Formula; Space group; Method; Direct absorption edge (α = 1 μm⁻¹) [eV]; Computed blueshift of the absorption onset from the bandgap [eV]; Direct absorption edge (α = 10 μm⁻¹) [eV]; α at 589 nm (direct transitions only) [per μm]; Ideal PCE at 0.5 μm absorber thickness (direct transitions only) [%]
NpCa2F8; I4/mmm, tetragonal; r²SCAN shifted to the HSE06 gap; 6.98; 2.90; 7.14; 0.00; 0.0
BaPaTaO6; P-31c; r²SCAN shifted to the HSE06 gap + SOC; 5.22; 0.21; 5.89; 0.00; 0.0
C4H12CoN2O6S2; P21/c, monoclinic; r²SCAN+rVV10 shifted to the HSE06 gap; 5.06; 0.20; 6.92; 0.00; 0.0
La2W3O12 (lanthanum(III) tungstate); C2/c, monoclinic; r²SCAN shifted to the HSE06 gap; 5.53; 0.18; 5.64; 0.00; 0.0
PuMgRbCl6; P-31c, trigonal; r²SCAN+rVV10 shifted to the HSE06 gap; 5.96; 2.34; 6.33; 0.00; 0.1
PuHBrCl; R3m, rhombohedral; r²SCAN+rVV10 shifted to the HSE06 gap; 3.24; 0.04; 3.31; 0.00; 2.3
MgH2P2O6·4H2O; P-1; r²SCAN+rVV10 shifted to the HSE06 gap; 7.53; 0.41; 7.60; 0.00; 0.0
GaSiO3; P-31m, trigonal; r²SCAN shifted to the HSE06 gap; 5.48; 0.03; 6.38; 0.00; 0.0
Rh2CsF7; C2/c, monoclinic; r²SCAN shifted to the HSE06 gap; 3.25; 0.07; 4.03; 0.00; 2.4
TlKSiS3; C2/m, monoclinic; r²SCAN+rVV10 shifted to the HSE06 gap; 3.51; 0.57; 3.73; 0.00; 1.2
Fr2PoBr2Cl4; I4/mmm, tetragonal; r²SCAN shifted to the HSE06 gap + SOC; 2.97; 0.36; 2.97; 0.00; 4.2
HfNCl; R-3m; r²SCAN+rVV10 shifted to the HSE06 gap; 4.47; 1.27; 4.70; 0.00; 0.1
PbMnP2O8; C2/m, monoclinic; r²SCAN+U shifted to the HSE06 gap; 3.32; 0.10; 3.42; 0.00; 2.2
C8H30N4O12P4; P-1, triclinic; r²SCAN+rVV10 shifted to the HSE06 gap; 7.99; 0.36; 8.60; 0.00; 0.0
Na3LiCoTeO6; C2; r²SCAN+U shifted to the HSE06 gap; 4.19; 0.77; 5.16; 0.00; 0.1
C10H12Br2O2; P-1, triclinic; r²SCAN+rVV10 shifted to the HSE06 gap; 3.27; 0.01; 3.38; 0.00; 2.4
TiZr2Pb3O9; P3m1, trigonal; r²SCAN shifted to the HSE06 gap; 4.02; 0.01; 4.48; 0.00; 0.0
Cs3VBr6; R-3c; r²SCAN+U+rVV10 shifted to the HSE06 gap; 3.31; 0.46; 3.86; 0.00; 2.7
BiSbO4 (bismuth antimonate); P21/c, monoclinic; r²SCAN shifted to the HSE06 gap; 3.28; 0.21; 4.01; 0.00; 2.4
Na2SiO2(OH)2·4H2O; P-1, triclinic; r²SCAN+rVV10 shifted to the HSE06 gap; 7.17; 0.77; 7.92; 0.00; 0.0
Sr3S2I2; C2/m; r²SCAN+rVV10 shifted to the HSE06 gap; 4.38; 0.43; 4.64; 0.00; 0.0
PbCs2O3; Cmcm, orthorhombic; r²SCAN shifted to the HSE06 gap; 2.99; 0.11; 3.50; 0.00; 4.6
AgAl2O6P; C2/c, monoclinic; r²SCAN shifted to the HSE06 gap; 5.27; 0.62; 7.23; 0.00; 0.0
CdF4; C2/m, monoclinic; r²SCAN+rVV10 shifted to the HSE06 gap; 5.33; 0.15; 5.44; 0.00; 0.0
La2As4O9; P-1, triclinic; r²SCAN shifted to the HSE06 gap; 4.76; 0.10; 5.21; 0.00; 0.0
U2RaRb2O7; I4/mmm, tetragonal; r²SCAN+U shifted to the HSE06 gap; 4.95; 1.19; 5.39; 0.00; 0.1
C13H14O4; P-1; r²SCAN+rVV10 shifted to the HSE06 gap; 5.94; 0.05; 6.34; 0.00; 0.0
Fr2PbF6; P-3m1; r²SCAN shifted to the HSE06 gap + SOC; 5.41; 0.10; 5.76; 0.00; 0.0
BiLuBa2O6; R-3, rhombohedral; r²SCAN shifted to the HSE06 gap; 3.57; 0.19; 4.04; 0.00; 1.0
C10H16N2O4; P21; r²SCAN+rVV10 shifted to the HSE06 gap; 5.52; 0.84; 5.63; 0.00; 0.0
Al2Sr2O5; Ima2, orthorhombic; r²SCAN shifted to the HSE06 gap; 5.12; 0.55; 6.24; 0.00; 0.0
Sr2YAlCr2O7; Ima2; r²SCAN+U shifted to the HSE06 gap; 3.13; 0.00; 3.39; 0.00; 3.2